{"formula": "trigonal MnFe2Co2", "sg": "P3m1", "case": "Ga dopant on a Fe site (next to 9 Fe and 3 Mn), x_Ga = 25%", "xc": "DFT-HSE06", "density of states within about 0.4 eV of the Fermi energy [states/eV per atom]": 0.348, "spin polarization near EF [%]": -39.15, "total spin moment per cell [μ_B]": 25.42, "max. atomic spin moment ms [μ_B]": 4.051}
{"formula": "tetragonal HfPt6Ga", "sg": "P4/mmm", "case": "neutral Pt-site vacancy (next to 4 Ga and 8 Pt), 32-atom supercell", "xc": "rMS-RPBEl", "density of states within about 0.4 eV of the Fermi energy [states/eV per atom]": 0.458}
{"formula": "Sr2Cu", "sg": "Pnma", "case": "La substituting for Sr (site 1 of 2), 1 in 16", "xc": "HISS", "density of states within about 0.4 eV of the Fermi energy [states/eV per atom]": 0.726}
{"formula": "Cs2RhBr5", "sg": "P4/mmm", "xc": "DFT-r2SCAN", "density of states within about 0.4 eV of the Fermi energy [states/eV per atom]": 0.896}
{"formula": "tetragonal BaPt2Al2", "sg": "P4/nmm", "case": "neutral Al on the Pt site (5-fold site), 30-atom supercell", "xc": "DFT-PBEsol", "density of states within about 0.4 eV of the Fermi energy [states/eV per atom]": 0.561}
{"formula": "tetragonal Mg3La4Ag", "sg": "P4/mmm", "case": "neutral La-site vacancy (8-fold site), 32-atom supercell", "xc": "DFT-r2SCAN", "density of states within about 0.4 eV of the Fermi energy [states/eV per atom]": 1.039}
{"formula": "tetragonal Ba2AgZn4Al3", "sg": "P-4m2", "case": "Cd dopant on an Ag site, 1/4 substitution", "xc": "DFT-r2SCAN", "density of states within about 0.4 eV of the Fermi energy [states/eV per atom]": 0.495}
{"formula": "Zr2Ti5N7", "sg": "R-3m", "case": "Pb substituting for Ti (site 3 of 3), 6.67% Pb", "xc": "DFT-r2SCAN", "density of states within about 0.4 eV of the Fermi energy [states/eV per atom]": 0.409}
{"formula": "Y2Mo2O7", "sg": "Fd-3m", "case": "Cr substituting for Mo, 1 in 8", "xc": "DFT-PBEsol", "density of states within about 0.4 eV of the Fermi energy [states/eV per atom]": 0.296, "spin polarization near EF [%]": 84.48, "total spin moment per cell [μ_B]": 16, "max. atomic spin moment ms [μ_B]": 2.542}
{"formula": "trigonal ordered Sn0.5Ge0.4375Si0.0625", "sg": "P3m1", "case": "neutral Sn interstitial, 48-atom supercell", "xc": "DFT-PBEsol", "density of states within about 0.4 eV of the Fermi energy [states/eV per atom]": 0.198}
{"formula": "tetragonal CuAl7", "sg": "P4/mmm", "case": "Ag dopant on a Cu site, 1/8 substitution", "xc": "DFT-r2SCAN", "density of states within about 0.4 eV of the Fermi energy [states/eV per atom]": 0.342}
{"formula": "triclinic TaRu5Al4", "sg": "P-1", "case": "neutral Ru-site vacancy (next to 6 Al, 6 Ru and 2 Ta), 30-atom supercell", "xc": "HSEsol", "density of states within about 0.4 eV of the Fermi energy [states/eV per atom]": 0.325}